Computed values

SiCl2SiCl3 on Si-terminated NiSi2(111) was studied in optB88-vdW//rev-vdW-DF2 (remark: the same calculation in rev-vdW-DF2 missed its lab check), where its formation energy w.r.t. HCl(g) + SiH4(g) + H2(g) equals -5.27 eV.